interstitially incorporated Mn in amorphous Si3N4, ground-state site in each structural model, averaged over models by r²SCAN+rVV10 on r²SCAN geometries (remark: not checked against measurements; a learned potential made the glass; the guest binds to a flaw of the glass in some cells) -> (2+/+) CTL above the VBM 1.37 eV, (+/0) CTL above the VBM 1.44 eV
wurtzite ZnO with La on 4.17% of the cation sites and compensating vacancies on 2.08% of the cation sites, stress-free, one quasi-random Zn45La2O48 cell, uniform polarization reversal through the layered hexagonal structure by HSE06 on r²SCAN+rVV10 geometries -> computed electronic band gap (at the transition state) 2.7 eV
amorphous Ga2O3, O atom (bonded to 3 Ga; 2.74 Å from the defect) at an O vacancy holding two H (charge 0; as two H on metals; the missing O was bonded to 3 Ga; nearest metals Ga at 1.9 Å, Ga at 2.2 Å, Ga at 2.6 Å, Ga at 2.7 Å and Ga at 2.9 Å) by DFT (r2SCAN) (remark: not checked against measurements; a learned potential made the glass; with the core hole its sign may differ) -> initial-state contribution to the O 1s binding energy shift from the average over O atoms in the defect-free film -0.51 eV, initial-state O 1s core-level binding energy shift relative to the same atom in the defect-free structure -0.10 eV
RuOF4* → RuF4* + O* on Ru(0001) already carrying 23.6 × 10¹⁴ B adatoms/cm², in-plane cell area 1.02 nm² by harmonic transition-state theory on optB88-vdW//rev-vdW-DF2 (remark: the same calculation in rev-vdW-DF2 missed its lab check on clean surfaces' barriers; the layer has a lower arrangement that the search missed; the surface itself rearranges; the layer rearranges into a higher form than its reference, and a lower one may exist; the search may have missed a lower arrangement of the layer; may be too fast, as any rise to the separated fragments isn't counted; further bonds break past the saddle) -> base-10 logarithm of the reactive sticking coefficient at 300 °C 0.0
InGaZnO4 (amorphous, low density, 4.75 g/cm³), In atom (neighbours O at 2.09, 2.13, 2.18 and 2.24 Å; H at 1.79 Å; nearest metal Ga at 2.99 Å; 1.79 Å from the defect) at an O vacancy holding two H (charge 0; as two H on metals; the missing O was bonded to 2 In, 1 Ga and 1 Zn; nearest metals In at 2.0 Å, Ga at 2.3 Å, Zn at 2.6 Å, In at 2.6 Å and Zn at 3.5 Å) by DFT (r2SCAN) (remark: such values missed their lab check, which had only other elements; a learned potential made the glass; includes a lasting rearrangement of the glass) -> C_Q(¹¹⁵In) -92 MHz, quadrupole asymmetry parameter η 0.87
bare Ta(110) slab, surface Ta atom (bonded to H and 10 Ta, and to O of the adsorbate; 0.1 Å above the adsorbate-free surface's top heavy atom) beside reacted iPrOH (split into C3H7O (on Ta) and H (on Ta)), surface concentration Γ = 0.81 nm⁻² by r²SCAN on r²SCAN+rVV10 geometries (remark: other products may be lower) -> Bader atomic charge q(Ta) in the electronic ground state 0.39 e, Bader charge on Ta in the core-hole state, including the charge of the hole -0.30 e
SiH4* → SiH3* + H* on Rh(111) already carrying 11.9 × 10¹⁴ F adatoms/cm², in-plane cell area 1.01 nm² by rev-vdW-DF2 (remark: this method missed its lab check on clean surfaces' barriers; it may split as it lands) -> activation energy (Ea) relative to the adsorbed reactant state 0.61 eV
bare Cu(111), C atom (in CH3; bonded to 3 H, and to 3 Cu of the surface) of the adsorbed product of the step AlMe3 → AlMe2* + Me*, coverage 1.14 per nm² by RPBE ΔSCF on r²SCAN+rVV10 geometries (remark: its lab check passed, but had no case like this; the product may have lower forms) -> C 1s binding energy (referenced to the Fermi level, calibrated to one measured line) 283.70 eV
amorphous Ga-Zn oxide (Ga:Zn = 1:5), Ga atom (bonded to 4 O at 1.82 to 1.92 Å), defect-free, quenched sample 5 by LAK on r²SCAN geometries (remark: such values missed their lab check; a learned potential made the glass) -> ⁷¹Ga C_Q -21.4 MHz
a-In-Zn-O (cation ratio In:Zn = 1:5), Zn atom (bonded to 4 O at 1.96 to 2.03 Å), non-defective cell, melt-quench realization 4 by LAK on r²SCAN geometries (remark: such values missed their lab check; a learned potential made the glass) -> QCC C_Q for Zn-67 -20.4 MHz
Se-doped AlN (P63mc, 2.78% of N sites substituted, 1.3×10²¹ cm⁻³), periodic neutral dopants, r2SCAN lattice of the undoped material, dopant site symmetry m, SOC not included by TASK on r²SCAN geometries (remark: not checked against measurements) -> computed majority-spin in-gap impurity band centroid above the valence band edge 4.19 eV, computed offset from the valence band maximum to the bottom of the majority-spin in-gap dopant band 4.06 eV, computed upper edge of the majority-spin impurity band in the gap, measured from the valence band maximum 4.26 eV, occupation of the spin-up (majority) impurity band in the bandgap 100 %, degree of localisation on Se of the majority-spin impurity band in the gap 0.0 %, weight on the first coordination shell of Se of the majority-spin impurity band (IB) within the bandgap 23 %
amorphous In-Zn oxide (In:Zn = 1:1), O atom (bonded to 2 In and 2 Zn; 3.44 Å from the defect) at interstitial H (charge +1; as a hydroxyl; nearest metals Zn at 2.5 Å, Zn at 2.5 Å, Zn at 2.5 Å, In at 2.7 Å and In at 2.8 Å) by DFT (r2SCAN) (remark: not checked against measurements; a learned potential made the glass; includes a lasting rearrangement of the glass; without the cell's charged background, about 0.2 eV higher per unit of positive charge; with the core hole its sign may differ) -> initial-state contribution to the O 1s binding energy shift from the average over O atoms in the defect-free film 0.34 eV, initial-state O 1s core-level binding energy shift relative to the same atom in the defect-free structure 0.27 eV